Simulation summary

According to HSE06 on r2SCAN geometries, a Zn atom (bonded to 5 O; to 4 O without the defect; 2.77 Å from the defect) at interstitial H (charge -1; as a hydroxyl; nearest metals In at 2.5 Å, In at 2.5 Å, In at 2.7 Å, Zn at 2.8 Å and Zn at 2.8 Å) in amorphous InGaZnO4 (cooled at 3 K/ps) (remark: such values missed their lab check; a learned potential made the glass; it may ionize in a larger cell; metals trap two of the electrons, and in HSE06 such forms are almost never as stable as charge +1; includes a lasting rearrangement of the glass) has a ⁶⁷Zn C_Q of -18.3 MHz.